We ran DFT-r2SCAN on Ba2Pd4Ga3Sn in P-4m2 and found that its nearest-neighbour Pd–Ga distance is 2.57 angstrom, its nearest-neighbour Pd–Sn distance is 2.70 angstrom and its nearest-neighbour Ba–Pd distance is 3.41 angstrom.
We ran DFT-r2SCAN on CaAg2TiF8 in P2/m and found that its nearest-neighbour Ti–F distance is 1.86 angstrom, its nearest-neighbour Ca–F distance is 2.17 angstrom and its nearest-neighbour Ag–F distance is 2.34 angstrom.